Computed values

| Crystal | System | Theory | Remark | ΔE$_B$(Al 2p3/2) relative to the substrate line [eV] |
|---|---|---|---|---|
| amorphous Al$_2$O$_3$ with 7.2 OH groups/nm² | surface Al atom (bonded to 4 O; 3.4 Å below the adsorbate-free surface's top heavy atom) beside intact adsorbed MoF6, 0.90 nm⁻² coverage | HSE06 ΔSCF on r2SCAN+rVV10 geometries | its lab check passed, but had no case like this; one small patch, and a learned potential made the glass; the surface is metastable, as it has a lower form; includes a rearrangement of the slab; at best metastable, as a reacted form is lower; a bond of the surface opens | 0.79 |